{"compound": "CoNi₂Si₆", "space_group": "Immm", "method": "PBE", "DOS(EF) [states/eV per atom]": 0.144}
{"compound": "Mg3Cd", "space_group": "P63/mmc", "method": "r2SCAN", "remark": "doubtful: the k-mesh, or the interpolation on it, may be too coarse", "DOS(EF) [states/eV per atom]": 0.342}
{"compound": "Pd₃Cd₃Bi₂", "space_group": "Pm", "method": "PBEsol", "DOS(EF) [states/eV per atom]": 0.444}
{"compound": "WSiC₂", "space_group": "P4̄m2", "method": "PBEsol", "DOS(EF) [states/eV per atom]": 0.707, "Fermi-surface average of vF [10⁵ m/s]": 4.002}
{"compound": "TlBPAs", "space_group": "R3m", "method": "PBEsol", "DOS(EF) [states/eV per atom]": 0.162, "Fermi-surface average of vF [10⁵ m/s]": 5.914}
{"compound": "Zn4SeSTe2", "space_group": "P2/m", "method": "PBEsol", "remark": "doubtful", "DOS(EF) [states/eV per atom]": 0.230}
{"compound": "Ti3Mo3SiGe2", "space_group": "P-62m", "method": "revPBE", "DOS(EF) [states/eV per atom]": 0.873}
{"compound": "CuFe₇C₂", "space_group": "P4/mmm", "system": "-1.5% (001) biaxial strain, out-of-plane dimension fixed", "method": "PBE", "DOS(EF) [states/eV per atom]": 0.526, "spin polarisation near the Fermi level [%]": -24.70, "largest single-site spin moment (m_max) [μ_B]": 2.892}
{"compound": "Cd₃SeTe₂", "space_group": "P6̄m2", "method": "PBEsol", "DOS(EF) [states/eV per atom]": 0.312}
{"compound": "fcc Pt", "system": "+2.4% (111) biaxial strain, out-of-plane dimension fixed", "method": "LAK", "DOS(EF) [states/eV per atom]": 2.130, "Fermi-surface average of vF [10⁵ m/s]": 3.647, "total energy per atom referenced to zero strain [meV per atom]": 21.85, "mean biaxial stress (tension positive) [GPa]": 8.812}
{"compound": "bcc Ti", "method": "PBEsol", "DOS(EF) [states/eV per atom]": 2.058, "Fermi-surface average of vF [10⁵ m/s]": 3.139}
{"compound": "BaAg2As2", "space_group": "I4/mmm", "method": "PBEsol", "DOS(EF) [states/eV per atom]": 0.421}
{"compound": "InTlNSb", "space_group": "P3m1", "method": "PBEsol", "DOS(EF) [states/eV per atom]": 0.433}
{"compound": "bcc Bi", "method": "PBEsol", "DOS(EF) [states/eV per atom]": 0.645, "Fermi-surface average of vF [10⁵ m/s]": 13.74}
{"compound": "MnSiS3", "system": "sheet", "method": "PBE", "DOS(EF) [states/eV per atom]": 0.413, "spin polarisation near the Fermi level [%]": -43.45, "largest single-site spin moment (m_max) [μ_B]": 2.423}
{"compound": "WReS₂Se₂", "space_group": "P6̄m2", "system": "at 2 gigapascals", "method": "optB88-vdW", "remark": "doubtful", "DOS(EF) [states/eV per atom]": 0.436}
{"compound": "HfSiCSn", "space_group": "P3m1", "method": "LDA", "DOS(EF) [states/eV per atom]": 0.579}
{"compound": "CuZnSn₂O₆", "space_group": "R3", "method": "PBE+D3", "DOS(EF) [states/eV per atom]": 0.464, "spin polarisation near the Fermi level [%]": -99.46, "largest single-site spin moment (m_max) [μ_B]": 0.647}
{"compound": "MnSe", "space_group": "P6₃/mmc", "system": "constrained to the MnTe lattice", "method": "PBE", "DOS(EF) [states/eV per atom]": 0.766, "Fermi-surface average of vF [10⁵ m/s]": 3.089, "spin polarisation near the Fermi level [%]": 28.91, "largest single-site spin moment (m_max) [μ_B]": 4.209}
{"compound": "4H-Cu", "method": "PBEsol", "DOS(EF) [states/eV per atom]": 0.295, "Fermi-surface average of vF [10⁵ m/s]": 10.05}
{"compound": "LaCuO2", "space_group": "P3m1", "method": "rSCAN", "DOS(EF) [states/eV per atom]": 0.082}
{"compound": "IrS₂", "space_group": "P3̄m1", "method": "PBE+D3(BJ)", "DOS(EF) [states/eV per atom]": 0.473, "Fermi-surface average of vF [10⁵ m/s]": 4.666}
{"compound": "Cd₂SbI", "space_group": "P6̄m2", "system": "at 0.5 gigapascals", "method": "PBE", "DOS(EF) [states/eV per atom]": 0.382, "Fermi-surface average of vF [10⁵ m/s]": 5.642}
{"compound": "Mo₂AlNi", "space_group": "Pmm2", "system": "at 8 gigapascals", "method": "PBEsol", "DOS(EF) [states/eV per atom]": 1.084, "Fermi-surface average of vF [10⁵ m/s]": 2.376}
{"compound": "alpha-Ta₂C", "system": "-2.4% isotropic strain within the (0001) plane", "method": "r2SCAN", "DOS(EF) [states/eV per atom]": 0.240}
{"compound": "NbMoS₄", "space_group": "P6̄m2", "system": "+2% isotropic strain within the (0001) plane", "method": "WC", "DOS(EF) [states/eV per atom]": 0.460}
{"compound": "Co2ZrTi2", "space_group": "I4/mmm", "method": "r2SCAN", "DOS(EF) [states/eV per atom]": 1.080}
{"compound": "Zr2Se3Te", "system": "sheet, on the lattice of W2Se3Te", "method": "PBEsol", "DOS(EF) [states/eV per atom]": 0.594}
{"compound": "ordered BePbAs₁.₅P₀.₅", "space_group": "R3m", "method": "PW91", "DOS(EF) [states/eV per atom]": 0.110}
{"compound": "HfSi", "space_group": "Fm-3m", "method": "PBE", "DOS(EF) [states/eV per atom]": 0.254}
{"compound": "SrZr₃O₆", "space_group": "P4/mmm", "system": "constrained to the SrTi₃O₆ lattice", "method": "PBE", "remark": "doubtful", "DOS(EF) [states/eV per atom]": 0.444}
{"compound": "ordered MnAs₀.₂₅P₀.₇₅", "space_group": "P6̄m2", "method": "vdW-DF-cx", "DOS(EF) [states/eV per atom]": 0.709, "spin polarisation near the Fermi level [%]": -26.90, "largest single-site spin moment (m_max) [μ_B]": 2.281}